With r2SCAN ΔSCF, we obtain for a Ga atom (with a share of the trapped electrons; neighbours O at 1.86, 1.94 and 1.94 Å; nearest metal Ga at 2.54 Å; 4.01 Å from the defect) at interstitial H (charge -1; as a hydroxyl; nearest metals Ga at 2.3 Å, Ga at 2.3 Å, Zn at 3.0 Å, Ga at 3.0 Å and Ga at 3.1 Å) in amorphous Ga-Zn oxide (Ga:Zn = 5:1) (remark: not checked against measurements; a learned potential made the glass; the structure isn't a minimum in HSE06; metals trap two of the electrons; without the cell's charged background, about 0.2 eV higher per unit of positive charge) a Ga 2p chemical shift in binding energy, referenced to the average of all Ga sites in the defect-free film of -0.29 eV.